DFT results

compound; symmetry; system; theory; result
Al4NiPtRu2; P4mm; (110) face, 4.3 Å thick; DFT (r2SCAN); "mean distance to the nearest neighbour 2.494 Å; distance between the film's outermost nuclei 2.190 Å; shortest distance between two atoms 2.438 Å"
Au2Ag3; C2/m; (001) surface, 13.6 Å film; DFT (r2SCAN); "mean distance to the nearest neighbour 2.838 Å; distance between the film's outermost nuclei 12.51 Å; shortest distance between two atoms 2.784 Å"
Li4BaBi2; R-3m; (10-10) surface, 4.2 Å film; DFT (r2SCAN); "mean distance to the nearest neighbour 2.781 Å; shortest distance between two atoms 2.508 Å"
Pt4V; I4/m; (110) face, 8.7 Å thick; DFT (r2SCAN); "mean distance to the nearest neighbour 2.620 Å; distance between the film's outermost nuclei 7.479 Å; shortest distance between two atoms 2.591 Å"